[r2SCAN meta-GGA] HfO₂ (polar orthorhombic, No. 29) doped with Gd on 12.5% of cation sites and F on 6.25% of anion sites, stress-free, single Hf₂₈Gd₄O₆₀F₄ special quasirandom structure, collective polarization reversal through the nonpolar tetragonal intermediate (remark: not checked against measurements): switching barrier = 83.9 meV per formula unit, energy of the reversed state relative to the start, with the dopants left in place = 29.9 meV per formula unit, spontaneous polarization (half the charge switched along c) = 46.2 μC/cm²
[DFT (PBEsol)] polar orthorhombic (Pca21) Hf0.5Zr0.5O2 with Sr on 3.12% of the cation sites and compensating vacancies on 1.56% of the O sites, (111) film at -1% biaxial strain, one quasi-random Zr16Hf15SrO63 cell, lowest unconstrained path found for polarization reversal in 32 formula units (remark: not checked against measurements): switching barrier = 36.7 meV per formula unit
[r2SCAN meta-GGA] lanthanum- and gadolinium-doped Pca2_1 Hf₀.₅Zr₀.₅O₂ with the two dopants on 3.12% and 3.12% of the cation sites respectively and 1.56% of the O sites vacant for charge compensation, zero stress, single Hf₁₅Zr₁₅LaGdO₆₃ SQS cell, homogeneous polarization switching with polar and spacer layers interchanged (remark: not checked against measurements): switching barrier = 51.5 meV per formula unit, energy of the reversed state relative to the start, with the dopants left in place = 14.7 meV per formula unit, spontaneous polarization (half the charge switched along c) = 45.9 μC/cm²
[r2SCAN+rVV10] polar orthorhombic (Pca21) ZrO₂ with La on 6.25% of the cation sites and compensating vacancies on 1.56% of the O sites, (111) thin film, 0% epitaxial strain, one Zr₃₀La₂O₆₃ SQS supercell, lowest unconstrained path found for ferroelectric switching of 32 f.u. (remark: not checked against measurements): switching barrier = 29.5 meV per formula unit
[HSE06 on r2SCAN+rVV10 geometries] polar orthorhombic (Pca21) HfO₂ with Y on 12.5% of the cation sites and compensating vacancies on 3.12% of the O sites, (111) layer under equibiaxial strain of 0%, one Hf₂₈Y₄O₆₂ special quasi-random cell, domain-wall-free switching with interchange of spacer and polar sublayers (remark: not checked against measurements): switching barrier = 48.2 meV per formula unit
[DFT-LDA] wurtzite AlN co-doped with Mg (8.33% of cation sites) and Si (8.33% of cation sites), (0001) thin film, +3% epitaxial strain, one Al₄₀Mg₄Si₄N₄₈ SQS supercell, lowest unconstrained path found for ferroelectric switching of 48 f.u. (remark: not checked against measurements): switching barrier = 71.5 meV per formula unit
[HSE06 on r2SCAN+rVV10 geometries] Sn-doped polar orthorhombic ZrO₂ (Pca2₁) with Sn on 6.25% of cation sites, biaxially strained (0%) (111) film, single Zr₃₀Sn₂O₆₄ SQS, coherent polarization reversal, O-crossing path through Pbcm (cation planes traversed) (remark: not checked against measurements): switching barrier = 167.2 meV per formula unit
[HSE06 on r2SCAN+rVV10 geometries] ZrO₂:S in the polar Pca21 orthorhombic phase, 1.56% anion-site substitution, unclamped Zr₃₂O₆₃S supercell, homogeneous polarization inversion that interconverts the polar and nonpolar layers (remark: not checked against measurements; the saddle didn't fully converge; the band's highest image may be no saddle): switching barrier = 48.6 meV per formula unit
[r2SCAN+rVV10] polar orthorhombic (Pca21) Hf₀.₅Zr₀.₅O₂ with Ba on 3.12% of the cation sites and compensating vacancies on 1.56% of the O sites, (111) layer under equibiaxial strain of +1%, one Zr₁₆Hf₁₅BaO₆₃ special quasi-random cell, domain-wall-free switching with interchange of spacer and polar sublayers (remark: not checked against measurements; the band's highest image may be no saddle; another path to the same state is lower): switching barrier = 80.0 meV per formula unit
[r2SCAN+rVV10] polar orthorhombic (Pca21) HfO2 with Gd on 6.25% of the cation sites and compensating vacancies on 1.56% of the O sites, (111) film at -1% biaxial strain, one quasi-random Hf30Gd2O63 cell, lowest unconstrained path found for polarization reversal in 32 formula units (remark: not checked against measurements): switching barrier = 42.3 meV per formula unit
[DFT (PBEsol)] w-AlN:(Ca,O) with Ca substituting 2.08% of cations and O substituting 2.08% of anions, fully relaxed, one Al₄₇CaN₄₇O SQS, uniform switching through the layered hexagonal (P6_3/mmc) structure (remark: not checked against measurements): switching barrier = 186.1 meV per formula unit, energy of the reversed state relative to the start, with the dopants left in place = 0.0 meV per formula unit, spontaneous polarization (half the charge switched along c) = 130.9 μC/cm²
[DFT (PBEsol)] wurtzite GaN co-doped with Be (8.33% of cation sites) and Hf (8.33% of cation sites), zero stress, single Ga₄₀Be₄Hf₄N₄₈ SQS, lowest-energy unconstrained switching path found, 48 f.u. reversed (remark: not checked against measurements): switching barrier = 95.7 meV per formula unit